Calculated properties

[RPBE + defect scattering theory] hexagonal tantalum disilicide [P6222, #180], off-center O_Ta (remark: not checked against measurements): average residual resistivity per at.% over crystal directions, dilute limit = 74.2 μΩ cm per at.%
[r²SCAN on r²SCAN+rVV10 geometries] amorphous SiC:H with a hydrogen content of 42 at.% (simulation cell Si40C44H60), one H2 molecule, lowest-energy site in one cell, centered 2.37 Å from the nearest atom of the pristine glass, shortest H–H contact 2.32 Å (remark: not checked against measurements; the glass is a bond-switching model): insertion energy (from the gas phase, negative when bound) = -0.02 eV
[HSE06 hybrid DFT] monoclinic IGZO [P2/m, #10], vacancy–Al defect pair (v_O–Al_Zn), cation-ordered model, O sublattice site surrounded by 3 In + 1 Zn at 2.12 Å on average, spin moment 1 μB at charge +2 and 0 μB at charge +1, higher-energy local minimum at charge +1 (remark: one charge is never the lowest (negative U); the pair isn't bound at some charges; such barriers missed their lab check, and real ones can be far lower): ΔEb for electron capture, q = +2 (classical, from potential energy curves along the configuration coordinate) = 0.01 eV, Marcus barrier height for electron trapping at the defect with charge +2 = 0.02 eV, classical barrier to hole trapping by the defect in charge state +1, from configuration-coordinate curves = 0.61 eV, ΔEb for h⁺ capture (Marcus), initial charge state +1 = 0.83 eV
[RPBE//rev-vdW-DF2] Rh(C2H4)2Cp adsorbed on Rh(111) precovered with 1.3 (Cp) per nm², lateral cell area: 1.57 nm² (remark: the same calculation in rev-vdW-DF2 missed its lab check on clean surfaces): formation energy (against Rh(C2H4)2Cp(g)) = 0.63 eV, change in adsorbate binding energy from the clean surface (positive = weakened, negative = strengthened) = 0.36 eV
[rev-vdW-DF2] elementary step Al(CH3CH(CH3)O)I* → AlI* + CH3CH(CH3)O* over γ-TiAl(110) with Al termination: d(Al–O) at the transition state for the bond being cleaved = 2.94 Å, ν_imag of the transition state (magnitude, slab frozen) = 62 1/cm, net atomic Bader charges summed over the adsorbate in the transition state = -1.65 e, zero-point energy correction to the forward activation energy = -0.02 eV
[harmonic transition-state theory on RPBE//rev-vdW-DF2] surface reaction cyclo[CCH2CH2CH(O)CHCH2CH2CH](ads) → cyclo[CCH(O)CH2CH2CCHCH2CH2](ads) + H(ads) on Ru(0001): log10(kf/s⁻¹) at 200 °C = 10.6, log10(kf/s⁻¹) at 300 °C = 11.1, log10(kf/s⁻¹) at 400 °C = 11.4, log10 kb (s⁻¹ per site, unit coverages) at 300 °C = 9.2
[LAK ΔSCF on r²SCAN geometries] a-InGaZnO (In:Ga:Zn = 3:1:1), O atom (neighbours Zn at 1.85 Å (which has 4 O), In at 2.09 Å (5 O), In at 2.19 Å (4 O), Zn at 2.42 Å (4 O); 2.55 Å from the defect) at an O vacancy holding one H (charge +1; as H on metal; the missing O was bonded to 2 In and 1 Zn; nearest metals In at 1.9 Å, In at 2.2 Å, Zn at 3.0 Å, Ga at 3.2 Å and In at 3.7 Å) (remark: not checked against measurements; a learned potential made the glass; includes a lasting rearrangement of the glass; without the cell's charged background, about 0.2 eV higher per unit of positive charge): ΔBE(O 1s) relative to the O mean in the defect-free film = 0.19 eV
[CCSD(T)//ωB97X-D3(BJ)] gas-phase ion-pair formation e⁻ + 4-FC6H4NH2 → C6H5FN⁺ (SMILES [NH]c1ccc(F)cc1) + H⁻ + e⁻, parent molecule: 4-fluoroaniline (remark: not checked against measurements): thermochemical threshold Eth(0 K) = 10.97 eV
[r²SCAN+rVV10//rev-vdW-DF2] MoO2F2* + H* -> MoO2F* + HF* on Mo (110) (remark: this method puts whole depositions too far uphill): ΔE of reaction with adsorbates at infinite separation = 1.52 eV
[r²SCAN+rVV10] monoclinic (P21/c) HfO2 with Mg on 3.12% of the cation sites and compensating vacancies on 1.56% of the O sites, stress-free, one quasi-random Hf31MgO63 cell (remark: not checked against measurements): smallest pseudocubic lattice constant = 5.096 Å, middle pseudocubic lattice parameter = 5.173 Å, max(apc, bpc, cpc) = 5.263 Å
[HSE06 on r²SCAN geometries] In2O3 in the amorphous phase, In atom (bonded to 5 O; to 6 O without the defect; 2.71 Å from the defect) at interstitial H (charge -1; as a hydroxyl; nearest metals In at 2.6 Å, In at 2.7 Å, In at 2.8 Å, In at 2.8 Å and In at 3.1 Å) (remark: such values missed their lab check, which had only other elements; a learned potential made the glass; it may ionize in a larger cell; metals trap two of the electrons, and in HSE06 such forms are almost never as stable as charge +1; includes a lasting rearrangement of the glass): ¹¹⁵In nuclear quadrupole coupling constant (C_Q) = 375 MHz
[ωB97X-D3(BJ)] product complex of the gas-phase protolysis Pt(MeCp)(CH3)3 + HCOOH → Pt(HCOO)(CH3)3 + MeCpH, singlet; MeCpH: 1-methylcyclopentadiene: H-C internuclear distance for the bond formed in going from reactants to products = 1.10 Å, Mayer bond order (MBO) of the H–C bond created during the reaction = 0.92
[DFT (PBEsol)] Sn-alloyed CaTiO3 perovskite with 4 Sn on the Ti sublattice per 8 formula units, P1, one SQS, σij = 0, pseudocubic frame with a ≤ b ≤ c (remark: not checked against measurements; includes local shifts around the defects): mean Ti polar displacement along the a axis = 0.027 Å, site-averaged Ti polar displacement δb = 0.057 Å, polar displacement parallel to c averaged over titanium sites = 0.054 Å
[r²SCAN-D4//ωB97X-D3(BJ)] gas-phase dissociative ionization e⁻ + SiMe2(NHMe) → SiMe2 + NHMe⁺ (rearranged) + 2 e⁻ (remark: not checked against measurements): thermochemical threshold Eth(0 K) = 9.45 eV
[PBE0-D3(BJ)/SMD//B3LYP-D4] aqueous cleavage of the Si-O bond of Si(CH3)2-O in the ring Si(CH3)2O(SiH2O)2 (a cluster model of a low-k organosilicate) by acid hydrolysis with H3O⁺, 3 additional explicit water molecules, 1 M etchant, direct pathway without adduct formation (remark: this method missed its lab check; the change with temperature is unreliable; probably too high, as the hydronium must stay beside the bond): log10 of the reaction rate per bond in 1/s from the Eyring equation at 80 °C with 1 M etchant = -3.9, log10 of the reaction rate per bond in 1/s from the Eyring equation at 160 °C with 1 M etchant = -2.6
[PBE0-D3(BJ)/SMD//B3LYP-D4 with no outer waters] binding of F⁻ to [BiF3(H2O)2] in water to give [BiF4(H2O)]⁻ and H2O (remark: the same calculation in ωB97M-V/SMD missed its lab check; the method's mean absolute error on like measurements is 8.8 log units): log K for binding at 25 °C = 12.2
[r2SCAN meta-GGA] hafnon (hafnium orthosilicate), missing Hf atom (v_Hf), ground-state structure at each charge state q (remark: a doubtful state; not checked against measurements): ε(−2/−4) − Ev = 1.21 eV, pressure coefficient of ε(-2/-4) − EV = 20 meV/GPa, shift per unit pressure of the (-2/-4) trap depth measured from the conduction band edge, EC − ET = 5 meV/GPa
[r2SCAN meta-GGA] a-GaZnO (Ga:Zn = 2:1), Zn atom (bonded to 4 O; 2.76 Å from the defect) at interstitial H (charge -1; as H on metal; nearest metals Zn at 1.6 Å, Zn at 1.7 Å, Zn at 2.4 Å, Zn at 2.8 Å and Ga at 3.5 Å) (remark: such values missed their lab check; a learned potential made the glass; usually not the lowest form at this charge; includes a lasting rearrangement of the glass): ⁶⁷Zn quadrupolar coupling constant C_Q = -30.7 MHz, asymmetry parameter η of the electric field gradient tensor = 0.81
[DD-PBE0] interstitial O in amorphous In-Ga oxide (In:Ga = 2:1), at a site where it rests at charge 0 as a peroxide ion, with O bonded to In at 2.10 Å, In at 2.12 Å, and O bonded to In at 2.27 Å, In at 2.33 Å (remark: a learned potential made the glass; not checked against measurements, and a related check on crystals missed; one site in one model): Ec − ε(0/−2) = 1.10 eV, ε(0/−2) − Ev = 2.20 eV
[rev-vdW-DF2] Al(N(CH3)2)2F adsorbed on Al-terminated Al3Ta(110): shortest Al-Ta distance (adsorbate Al, surface Ta) = 2.69 Å, shortest Al(adsorbate)–Al(surface) bond length = 2.71 Å, shortest N-Al distance (adsorbate N, surface Al) = 2.11 Å, shortest F-Al distance (adsorbate F, surface Al) = 1.93 Å, length of the longest Al-N bond within the adsorbed species = 1.97 Å, r(C–N) within the adsorbate = 1.48 Å
[rev-vdW-DF2] NH2 + O → NH + OH reaction with all species adsorbed on Al/Co-terminated CoAl(110): d(N–H) at the transition state for the bond being cleaved = 1.43 Å, transition-state H–O distance for the bond being formed = 1.16 Å, ν_imag of the transition state (magnitude, slab frozen) = 1157 1/cm, net atomic Bader charges summed over the adsorbate in the transition state = -2.04 e, zero-point energy correction to the forward activation energy = -0.17 eV
[rev-vdW-DF2] bare α-Al2O3(0001), band of the C-H stretch of CH3 bonded to N (the highest in wavenumber of 3 such; one mode per cell) at the reacting site after the step SiMe3(NMe2) → SiMe3* + NMe2*, 1.4 nm² cell (remark: such values missed their lab check in r2SCAN+rVV10; the product may have lower forms): harmonic normal-mode frequency = 2973 1/cm
[RPBE] Nb2AlC MAX phase [P63/mmc] (remark: not checked against measurements): e-ph coupling constant = 0.364, a-axis transport EPC constant = 0.381, transport EPC constant λtr (c axis) = 0.355, Allen-Dynes logarithmic average phonon frequency = 25.3 meV
[r²SCAN+rVV10] polar orthorhombic (Pca21) ZrO2 with In on 12.5% of the cation sites and Ta on 12.5% of the cation sites, σ = 0, single SQS configuration, Zr24In4Ta4O64: effective number of nearest neighbors of In = 6.5, d_mean(In), bond length = 2.195 Å, effective number of nearest neighbors of Zr = 6.7, d_mean(Zr), bond length = 2.144 Å, effective number of nearest neighbors of Ta = 6.5, d_mean(Ta), bond length = 2.039 Å